First-principles data

TASK gives indium on the aluminum site near the interface of a-Al₂O₃ on a-In₃GaZn₂O₈ (1.0 Å from interface 2 in a-Al₂O₃, coordinated by 5 O) (remark: one site in one model; shallow levels aren't counted) a stable charge state across the a-In₃GaZn₂O₈ band gap of 0.00 e.